Calculated properties

monoclinic hafnium dioxide, Ta-for-Hf substitution neighboring H in an interstitial position (Ta(Hf)–Hᵢ), N↑ − N↓ equivalent to 1 μB at q = -1 and 2 μB at q = -2, higher-lying local minimum at q = -1 by r²SCAN (remark: the pair isn't bound at some charges; the host also self-traps holes; such energies were too low in their lab check) => vertical emission energy if radiative (hole capture at charge -2) 3.69 eV
sapphire (aluminium oxide), Ga-for-Al substitution neighboring an O vacancy defect (Ga(Al)–Vac(O)), N↑ − N↓ equivalent to 0 μB at q = +2 and 1 μB at q = +1, higher-lying local minimum at q = +2 by DD-r²SCAN (remark: one charge is never the lowest (negative U); such values missed their lab check) => vertical emission energy if radiative (electron capture at charge +2) 4.25 eV, vertical photoionization energy (electron release from charge +1) 7.59 eV, vertical emission energy if radiative (hole capture at charge +1) 2.56 eV, vertical photoionization energy (hole release from charge +2) 5.90 eV
zinc-blende carborundum, Sc-for-Si substitution (Sc(Si)), overall spin moment 0 μB when the defect charge is +1, 1 μB when it is 0 by HISS (remark: the spin is unsure; may be a broken-symmetry spin state; such values missed their lab check) => vertical emission energy if radiative (electron capture at charge +1) 1.94 eV, vertical photoionization energy (hole release from charge +1) 0.82 eV
hafnium zirconate in Pc, monoclinic, S-for-O substitution (S(O)), O site, 2 Hf + 2 Zr neighbours at a mean 2.19 Å, net moment 0 μB at charge +6 and 1 μB at charge +5 by r²SCAN (remark: it has rearranged away from the named sites; one charge is never the lowest (negative U); an unsure charge correction; a lower structure may be missing; such energies were too low in their lab check) => vertical emission energy if radiative (electron capture at charge +6) 0.88 eV